First-principles data

formula, space group, case, theory, remark, result
amorphous In-Ga-Zn oxide (In:Ga:Zn = 5:1:3), -, "In atom (bonded to 5 O; to 6 O without the defect; 2.24 Å from the defect) at an O vacancy (charge 0; the missing O was bonded to 3 In and 1 Zn; nearest metals Zn at 1.6 Å, In at 2.0 Å, In at 2.2 Å, In at 2.4 Å and In at 3.6 Å)", r²SCAN, not checked against measurements; a learned potential made the glass; it may ionize in a larger cell; with the core hole its sign may differ, initial-state In 1s binding-energy shift (relative to its element's mean in the defect-free film) 0.35 eV; initial-state In 1s binding-energy shift (relative to the same atom without the defect) 0.36 eV
trivalent silicon center bonded to two Si and one Ge near the boundary between nitrided SiO₂ and Si₀.₇₅Ge₀.₂₅(110) biaxially strained to match silicon, -, "0.9 Å into the Si0.75Ge0.25 from interface 2, total charge 0, reaction: Si• + H2 → Si-H + H", r²SCAN, "one path at one site in one model; the released atom ends up bonded, not free; the same calculation in HSE06 missed its lab check", energy of the initial state relative to the neutral dangling bond alone and H2 in the gas -0.04 eV; energy of the transition state relative to the neutral dangling bond alone and H2 in the gas 0.88 eV; energy of the final state relative to the neutral dangling bond alone and H2 in the gas 0.29 eV; reaction energy from separated reactants to separated products 1.24 eV
"strained Ge(001)-2x1:H (+1.5% in-plane, negative for compression)", -, "reaction H* + H* → H2(g) (recombinative desorption) with one atom from each of two neighbouring top atoms that aren't dimerised (GeH-H and GeH-H), in-plane supercell area 2.64 nm²", r2SCAN+rVV10, -, "H-H distance at the transition state (a bond that the reaction forms) 0.76 Å; Ge-H distance at the transition state (a bond that the reaction breaks, shorter of two) 2.59 Å; Ge-H distance at the transition state (a bond that the reaction breaks, longer of two) 2.59 Å; lower bound on the transition state's imaginary frequency 303 cm-1"
cubic Ta, "Im3̄m, #229", "substrate-free layer, 0.7 nm thick, parallel to the (110) plane, 3 layers of atoms, upper face decorated with ordered oxygen adatoms (6.5 nm⁻²), J ∥ [001], T = 300 K", PBEsol + non-self-consistent spin-orbit coupling on rescaled r2SCAN geometries, not checked against measurements, ballistic conductance per width 9.76 G₀/nm; ballistic conductance per cross-sectional area 1.09 ×10¹⁵ S/m²; ratio to the bulk's ballistic conductance per area 0.583; ratio to the bulk's conductivity (at the same constant relaxation time) 0.401; ratio to the clean film's ballistic conductance (along the same crystal direction) 0.598
"atomic F adsorbed on Cu(100), with half a layer of Cl in fourfold hollows (c(2×2))", -, surface concentration 0.99E14 cm-2, rev-vdW-DF2, not checked against measurements, adsorption energy (negative if bound) -3.27 eV; adsorption energy (against half a free F2 molecule) -2.09 eV
amorphous GaZnO_x (Ga/Zn = 2/1), -, "O atom (bonded to 1 Ga and 3 Zn at 1.86 to 2.09 Å), sample 1, generated by quenching, no defect introduced", r²SCAN, such values missed their lab check; a learned potential made the glass, quadrupole coupling C_Q of ¹⁷O 2.32 MHz; field-gradient asymmetry η 0.79
RuO4 adsorbed on amorphous SiO2 with 4.1 OH per nm², -, "coverage 0.69 per nm², intact", r2SCAN+rVV10, "this method missed its lab check; one small patch, and a learned potential made the glass; the surface is metastable, as it has a lower form", adsorption energy (negative if bound) -0.64 eV
(CH₃)₃CN/Mo(110), -, slab cell with a surface area of 1.12 nm², rev-vdW-DF2, "a forced packing, past saturation", work function (4.5 per nm²) 3.09 eV; mean Bader charge per adsorbate (4.5 per nm²) -0.92 e